Computed values

## single Cr atom on defective monolayer h-BN (free-standing, single N vacancy)
RPBE on r²SCAN+rVV10 geometries results
remark: not checked against measurements
permeation barrier through the sheet from the upper side, relative to the adsorption site where the atom lands: 2.66 eV
out-of-plane diffusion barrier across the sheet from the bottom side, from the landing site: 2.66 eV

## one Mn atom on free-standing monolayer 1H-MoSe2 with two Se vacancies, one in each face and as close as they can be
rev-vdW-DF2 on r²SCAN+rVV10 geometries results
remark: not checked against measurements; the top is a crossing of two electronic states; assumes that the spin changes freely
through-plane migration barrier across the sheet from the landing site: 1.80 eV

## Ru adatom on a free-standing InSe monolayer containing a single top-layer Se vacancy
RPBE on r²SCAN+rVV10 geometries results
remark: not checked against measurements; a trap on the path costs more to leave; from below, a trap on the path costs more to leave; assumes that the spin changes freely; leaving the opening costs more
permeation barrier through the sheet from the upper side, relative to the adsorption site where the atom lands: 1.77 eV
out-of-plane diffusion barrier across the sheet from the bottom side, from the landing site: 0.04 eV

## Pt adatom on suspended graphene with a V4 vacancy (a C atom plus its three nearest neighbours)
r²SCAN+rVV10 results
remark: not checked against measurements; the atom falls into the opening, which then holds it; leaving the opening costs more
through-plane migration barrier across the sheet from the landing site: 0.00 eV

## one Sn atom on free-standing pristine monolayer 1H-NbS2
r²SCAN+rVV10 on rev-vdW-DF2 geometries results
remark: not checked against measurements; noisy, as this method makes the sheet falsely magnetic
through-plane migration barrier across the sheet from the landing site: 5.71 eV

## individual Ni atom on a free-standing 1H-WS2 membrane with a single-atom W vacancy
rev-vdW-DF2 on r²SCAN+rVV10 geometries results
remark: not checked against measurements; leaving the opening costs more
through-plane migration barrier across the sheet from the landing site: 0.09 eV

## one Cu atom on free-standing monolayer 1H-MoS2 with one S vacancy in the top face, under 2% biaxial tensile strain
RPBE on r²SCAN+rVV10 geometries results
remark: not checked against measurements
permeation barrier through the sheet from the upper side, relative to the adsorption site where the atom lands: 4.02 eV
out-of-plane diffusion barrier across the sheet from the bottom side, from the landing site: 2.95 eV

## single Fe atom on freestanding 1T-HfS2 monolayer with two S vacancies at nearest sites on opposite faces
rev-vdW-DF2 on r²SCAN+rVV10 geometries results
remark: not checked against measurements; assumes that the spin changes freely
through-plane migration barrier across the sheet from the landing site: 1.54 eV

## one Al atom on free-standing monolayer 1T-ZrS2 with two S vacancies, one in each face and as close as they can be
RPBE on r²SCAN+rVV10 geometries results
remark: not checked against measurements; the empty opening is metastable
through-plane migration barrier across the sheet from the landing site: 0.92 eV

## Cs/1H-WS2 free-standing monolayer with a four-S vacancy cluster made of two adjacent empty columns (one Cs atom)
r²SCAN+rVV10 results
remark: not checked against measurements
through-plane migration barrier across the sheet from the landing site: 7.09 eV

## lone cobalt (Co) atom on free-standing pristine monolayer 1H-WSe2, lattice stretched 2% in both in-plane directions
HSE06+rVV10 on r²SCAN+rVV10 geometries results
remark: not checked against measurements; a trap on the path costs more to leave
through-plane migration barrier across the sheet from the landing site: 0.83 eV

## one In atom on free-standing monolayer 1H-WSe2 with two neighbouring empty Se columns
r²SCAN+rVV10 results
remark: not checked against measurements; the highest hop lies on one face, not in the crossing; leaving the opening costs more
through-plane migration barrier across the sheet from the landing site: 0.99 eV

## lone Sb atom on free-standing graphene with a divacancy edge-decorated by one H per rim atom (4 rim atoms)
rev-vdW-DF2 on r²SCAN+rVV10 geometries results
remark: not checked against measurements
through-plane migration barrier across the sheet from the landing site: 2.71 eV

## single Na atom on freestanding 1H-phase MoTe2 monolayer with two Te vacancies on opposite faces at nearest sites
HSE06+rVV10 on r²SCAN+rVV10 geometries results
remark: not checked against measurements
through-plane migration barrier across the sheet from the landing site: 1.29 eV

## single Li atom on Se-deficient freestanding monolayer 1H-WSe2, two neighbouring Se atoms removed from the top surface
r²SCAN+rVV10 results
remark: not checked against measurements
permeation barrier through the sheet from the upper side, relative to the adsorption site where the atom lands: 3.95 eV
out-of-plane diffusion barrier across the sheet from the bottom side, from the landing site: 3.58 eV

## one Au atom on free-standing monolayer 1H-MoS2 with a vacancy of one Mo and three of its S neighbours (cut from the upper face)
HSE06+rVV10 on r²SCAN+rVV10 geometries results
remark: not checked against measurements; a trap on the path costs more to leave; from below, a trap on the path costs more to leave; leaving the opening costs more
permeation barrier through the sheet from the upper side, relative to the adsorption site where the atom lands: 0.17 eV
out-of-plane diffusion barrier across the sheet from the bottom side, from the landing site: 0.10 eV

## one W atom on free-standing monolayer 1H-MoSe2 with a vacancy of one Mo and all its six Se neighbours
RPBE on r²SCAN+rVV10 geometries results
remark: not checked against measurements; the empty opening is metastable; leaving the opening costs more
through-plane migration barrier across the sheet from the landing site: 1.00 eV
cross-layer diffusion barrier from the global-minimum site: 0.97 eV

## single V atom on freestanding 1H-phase MoSe2 monolayer with two Se vacancies on opposite faces at nearest sites
r²SCAN+rVV10 results
remark: not checked against measurements; leaving the opening costs more
through-plane migration barrier across the sheet from the landing site: 1.55 eV

## one Rh atom on free-standing pristine monolayer h-BN, at 4% biaxial tension
r²SCAN+rVV10 results
remark: not checked against measurements
through-plane migration barrier across the sheet from the landing site: 4.81 eV

## lone Sb atom on a substrate-free pristine 1H-WS2 single layer
rev-vdW-DF2 on r²SCAN+rVV10 geometries results
remark: not checked against measurements; assumes that the spin changes freely
through-plane migration barrier across the sheet from the landing site: 7.70 eV

## Sb single atom on suspended monolayer h-BN containing a four-atom vacancy cluster (B + 3 nearest neighbours)
r²SCAN+rVV10 results
remark: not checked against measurements
through-plane migration barrier across the sheet from the landing site: 2.52 eV

## Ta adatom on a free-standing h-BN monolayer with a 21.8° 5-7 grain boundary with N-N bonds
rev-vdW-DF2 on r²SCAN+rVV10 geometries results
remark: not checked against measurements; a trap on the path costs more to leave; from below, a trap on the path costs more to leave
permeation barrier through the sheet from the upper side, relative to the adsorption site where the atom lands: 0.92 eV
out-of-plane diffusion barrier across the sheet from the bottom side, from the landing site: 1.16 eV

## one Ru atom on free-standing pristine monolayer 1H-WS2
r²SCAN+rVV10 results
remark: not checked against measurements; assumes that the spin changes freely
through-plane migration barrier across the sheet from the landing site: 4.10 eV

## isolated Al atom on free-standing monolayer 1H-MoS2 with one ring bounded by three vacant S columns
HSE06+rVV10 on r²SCAN+rVV10 geometries results
remark: not checked against measurements; leaving the opening costs more
through-plane migration barrier across the sheet from the landing site: 1.01 eV

## isolated Sb atom on free-standing monolayer 1H-MoS2 containing a tilt grain boundary of misorientation angle 21.8° made of 5- and 7-membered rings with Mo-Mo homoelemental bonds
RPBE on r²SCAN+rVV10 geometries results
remark: not checked against measurements; the saddle is unconfirmed
through-plane migration barrier across the sheet from the landing site: 2.58 eV

## one K atom on unsupported perfect graphene
HSE06+rVV10 on r²SCAN+rVV10 geometries results
remark: not checked against measurements; assumes that the spin changes freely
through-plane migration barrier across the sheet from the landing site: 16.91 eV

## one Mg atom on free-standing monolayer 1H-TaS2 with two S vacancies, one in each face and as close as they can be
rev-vdW-DF2 results
remark: not checked against measurements
through-plane migration barrier across the sheet from the landing site: 2.29 eV

## lone palladium (Pd) atom on free-standing pristine monolayer 1H-MoS2, lattice stretched 2% in both in-plane directions
RPBE on r²SCAN+rVV10 geometries results
remark: not checked against measurements
through-plane migration barrier across the sheet from the landing site: 4.64 eV

## single Rh atom on freestanding 1T-HfS2 monolayer with two S vacancies at nearest sites on opposite faces
rev-vdW-DF2 on r²SCAN+rVV10 geometries results
remark: not checked against measurements; leaving the opening costs more
through-plane migration barrier across the sheet from the landing site: 1.49 eV

## single Cr atom on freestanding 1H-phase MoS2 monolayer with two S vacancies on opposite faces at nearest sites
rev-vdW-DF2 on r²SCAN+rVV10 geometries results
remark: not checked against measurements; the top is a crossing of two electronic states; assumes that the spin changes freely
through-plane migration barrier across the sheet from the landing site: 2.28 eV

## Sr adatom on free-standing DV-graphene
RPBE on r²SCAN+rVV10 geometries results
remark: not checked against measurements; assumes that the spin changes freely
through-plane migration barrier across the sheet from the landing site: 4.77 eV

## single Ir atom on unsupported 1H-phase WS2 monolayer with one substitutional O at an upper-face S site
r²SCAN+rVV10 results
remark: not checked against measurements
permeation barrier through the sheet from the upper side, relative to the adsorption site where the atom lands: 2.99 eV
out-of-plane diffusion barrier across the sheet from the bottom side, from the landing site: 3.52 eV